compound, symmetry, system, method, remark, result
gas-phase dissociative electron attachment e⁻ + InMe(NH3) → InMe⁻ + NH3, -, -, PBE0-D3(BJ)//ωB97X-D3(BJ), not checked against measurements, thermodynamic energy threshold E_thr at 0 K 0.12 eV
4H-SiC, -, "H_{C}, 4H polytype, quasi-cubic (k) C site, charge +1, H relaxed off the site, no free-carrier scattering, averaged over directions", r²SCAN + T-matrix and Boltzmann transport, this method missed its lab check on dopants that give free carriers; the defect's scattering is probably a little low, defect density threshold for 10% suppression of κph at T = 300 K 1.4e+18 cm^-3; defect density threshold for 50% suppression of κph at T = 300 K 2.7e+19 cm^-3
Ni4 cluster adsorbed on clean ZrN(100), -, unreacted with the surface, RPBE, the same calculation in r2SCAN+rVV10 missed its lab check; the flat form isn't level, energy of the heaped or upright form less the flat-lying form 0.00 eV
clean Cu(111), -, "tricarbonyl(2,3-dimethylbutadiene)ruthenium adsorbed on a full inhibitor layer of 3-hexyne (bound by hexyne → C6H9* + ½ H2; 2.7 per nm²), 1.48 nm² cell", r²SCAN+rVV10, -, shortest H···H distance between the molecule and an inhibitor 2.19 Å; height of the precursor Ru atom above the topmost heavy atom of the undisturbed layer 2.4 Å; q_Bader of the adsorbed molecule -0.02 e
amorphous HfO2 with 6.7 OH per 100 Å² of surface, -, "reaction [C6H6N]* + HfCl4 → Cl* + [C6H6N]HfCl3 at a full inhibitor layer of aniline (bound by aniline + OH* → C6H6N* + H2O; 4.2 per nm²), less one molecule per cell,, 1.19 nm² cell", HSE06-D3(BJ)//r²SCAN+rVV10, "not checked against measurements; from a constrained structure, not a true saddle; one patch of a glass that a learned potential made; the products lie above the transition state", ETS − E(separated reactants) -0.24 eV
the reaction CHCHCHCHC* + O* → CHCCHCHC* + OH* on Ni(111), -, -, harmonic transition-state theory on rev-vdW-DF2, this method missed its lab check on barriers; a much lower path may exist, "log10 of the forward reaction rate per site in s⁻¹ at unit coverages and 200 °C -0.7; log10 of the forward reaction rate per site in s⁻¹ at unit coverages and 300 °C 1.8; log10 of the forward reaction rate per site in s⁻¹ at unit coverages and 400 °C 3.5; log10 of the site-normalized backward rate constant in s⁻¹ at unit coverages, 300 °C 0.5"
"SiO2(101) (α-cristobalite, single SiOH: 4.9 nm⁻²)", -, "N atom (in C9H22N3, which has no bond to the surface; bonded to H and 2 C) of reacted N,N'-diisopropyl-N'',N''-dimethylguanidine (turned into C9H22N3 (with H from the slab, with no bond to the surface)), coverage 0.61 per nm²", PBEsol ΔSCF on r²SCAN+rVV10 geometries, "its lab check passed, but had no case like this; other products may be lower", BE(N 1s) relative to E_vac of the surface prior to adsorption (single-line experimental calibration) 405.90 eV
InAs (F-43m) with Zn on 6.25% of the In sites (1.1×10²¹ cm⁻³), -, "periodic array of neutral dopants, at the undoped r2SCAN+rVV10 lattice, no spin-orbit coupling", LAK on r²SCAN geometries, not checked against measurements, "scattering potential of the dopant for valence band holes (product of cell volume and r.m.s. matrix element, wave vector change 0.73 Å⁻¹, 0.26 eV from the band edge) 40 eV Å³"
Ir(C2H4)2 → Ir(C2H4) + C2H4 (gas phase), -, -, CCSD(T)//ωB97X-D3(BJ), not checked against measurements, bond dissociation energy at 0 K 2.18 eV
amorphous gallium-zinc oxide (5:1 Ga:Zn), -, "Ga atom (bonded to 6 O; 3.84 Å from the defect) at an O vacancy (charge 0; the missing O was bonded to 3 Ga; nearest metals Ga at 1.6 Å, Ga at 1.6 Å, Ga at 2.3 Å, Ga at 3.3 Å and Ga at 3.7 Å)", HSE06 on r²SCAN geometries, such values missed their lab check; a learned potential made the glass, ⁷¹Ga quadrupolar coupling constant C_Q 10.6 MHz
Si-I, -, "Be_{Si}, charge -1, spin 1/2, about C3v symmetry, nucleus: Si with 3 Si at 2.36 Å and 1 Be at 2.37 Å, with the most spin", DD-PBE0 on HSE06 geometries, probably depends on the cell's size, net spin within the atom's Voronoi cell 0.155 electrons
a-InGaZnO4, -, "In atom (with a share of the trapped electrons; neighbours O at 2.12, 2.15 and 2.19 Å; nearest metal Zn at 2.63 Å; 3.6 Å from the defect) at interstitial H (charge -1; as a hydroxyl; nearest metals Ga at 2.2 Å, Zn at 2.4 Å, Ga at 2.4 Å, In at 2.9 Å and Ga at 3.0 Å)", LAK ΔSCF on r²SCAN geometries, "not checked against measurements; a learned potential made the glass; metals trap two of the electrons, and in HSE06 such forms are almost never as stable as charge +1; includes a lasting rearrangement of the glass; without the cell's charged background, about 0.2 eV higher per unit of positive charge", ΔBE(In 3d) relative to the In mean in the defect-free film -0.43 eV
isolated neutral Tc–Cd diatomic system, -, "lowest electronic state found, spin-unrestricted", scalar-relativistic r²SCAN, -, expectation value of the S² operator with the atoms 2.4 Å apart 8.82; expectation value of the S² operator with the atoms 2.6 Å apart 8.82
gas-phase reaction Hf(N(CH3)2)3Cp + cyclo[CH2SiH2CH2SiH2] → Hf(CH2SiH2CH2SiH2N(CH3)2)(N(CH3)2)2Cp, -, second reactant: a molecular model of a carbosilane ring of two Si; surface modeled: a low-k organosilicate, ωB97X-D3(BJ), -, "ΔrS(298 K, 1 bar) -187.0 J/(mol K); ΔZPE_rxn 8.7 kJ/mol"
SiFBr⁺ formation from gas-phase SiFClBr (e⁻ + SiFClBr → SiFBr⁺ + Cl + 2e⁻), -, -, r²SCAN-D4//ωB97X-D3(BJ), not checked against measurements, thermodynamic energy threshold E_thr at 0 K 12.68 eV
a-Al2O3-coated a-Si3N4, -, Al atom (bonded to 3 O at 1.77 to 1.89 Å and 1 N at 1.83 Å; 0.4 Å into the amorphous Al2O3 from the interface) in a stack, HSE06 ΔSCF, atoms' shifts narrowly missed their lab check; one small model of the interface; the frozen core made Al's shifts 12% off in test molecules, Al 2p binding energy shift relative to the average inside the amorphous Al2O3 -0.56 eV
the reaction Mo(acac)* → Mo* + acac* on Mo(321), -, acac: acetylacetonate, rev-vdW-DF2, -, "length of the breaking Mo-C bond in the transition state 3.11 Å; abs(ν_imag) at the TS, rigid slab 70 cm^-1; net adsorbate charge at the transition state from Bader analysis -1.11 e; ΔE_ZPE‡ for the forward reaction 0.03 eV"
the aqueous cleavage of the Si-C bond of Si(OH)3-CH2SiH3 (a cluster model of SiC or SiCO) by F⁻, -, "6 further explicit waters, etchant at 1 mol/L, associative path", ωB97M-V/SMD//B3LYP-D4, this method missed its lab check, gas-phase electronic contribution to the activation free energy at 25 °C 133.8 kJ/mol; continuum solvation component of the Gibbs free energy barrier at 25 °C 13.4 kJ/mol; zero-point vibrational energy (ZPVE) contribution to the Gibbs energy of activation at 25 °C -13.9 kJ/mol; thermal enthalpy part of the Gibbs energy barrier at 25 °C 2.5 kJ/mol; entropic contribution (−TΔS‡) to the Gibbs free energy of activation at 25 °C -3.7 kJ/mol
c-BAs, -, "P_{i}, charge -1, no free-carrier scattering, 1e20 defects/cm³", r²SCAN + T-matrix and Boltzmann transport, this method missed its lab check on dopants that give free carriers, 200 K lattice thermal conductivity 183 W m-1 K-1; 400 K lattice thermal conductivity 104 W m-1 K-1; 600 K lattice thermal conductivity 81.3 W m-1 K-1
TiSi2, Fddd, "cleavage fracture on (100) planes, C54 structure, axes b < a < c, cut between atomic planes 0.62 Å apart, with Si outermost on both sides", r2SCAN meta-GGA, r2SCAN probably overstates the clean faces' magnetism, rigid-body separation energy E_sep at a crack opening of 1.05 Å 2.233 J/m^2; rigid-body separation energy E_sep at a crack opening of 1.4 Å 2.966 J/m^2; rigid-body separation energy E_sep at a crack opening of 1.9 Å 3.607 J/m^2; rigid-body separation energy E_sep at a crack opening of 2.6 Å 3.938 J/m^2; rigid-body separation energy E_sep at a crack opening of 3.6 Å 4.081 J/m^2; rigid separation energy in the large-separation limit 4.146 J/m^2
"O-covered NiAl(110) at a coverage of 17.3 O atoms/nm², starting from the clean surface", -, 0.92 nm² cell, r²SCAN+rVV10, "a rebuilt layer, which a real surface needn't reach; from a provisional projection; r2SCAN+rVV10's magnetism here may be an artefact", "pre-modification mean ICOHP of the back bonds to Ni that survive, at surface Al that becomes bonded to 3 added O -1.22 eV; ICOHP_avg,after of retained Al–Ni back bonds for surface Al coordinated by 3 added O -1.31 eV"
β-Si3N4, -, "Zn_{i}, charge +2, no free-carrier scattering, 1e20 defects/cm³, 300 K, relaxation-time approximation", HSE06 (partly with r²SCAN force constants) + T-matrix and Boltzmann transport, "the same calculation in r2SCAN missed its lab check on dopants that give free carriers; the defect's scattering is probably a little low; this method makes the pure crystal's conductivity far too high; rough, as an atom is too loosely held to be harmonic", ν at 50% cumulative κL 4.9 THz; phonon mean free path at 50% cumulative thermal conductivity 160 nm
"SiHCl(ads) → SiCl(ads) + H(ads) on HfSi(210) (Si termination, b < c < a setting)", -, -, rev-vdW-DF2, not checked against measurements, ΔE_rxn (species adsorbed separately) 0.19 eV
anatase TiO2 supercell of 8 formula units with 1 Ti replaced by Sr and 1 O vacancy, -, "lowest arrangement found, stress-free", DFT-LDA, the same calculation in r2SCAN+rVV10 missed its lab check; the anatase cell is probably only metastable; the anatase cell is partly reconstructed; these methods wrongly put other TiO2 phases below rutile, ΔE vs. rutile -92.7 meV per formula unit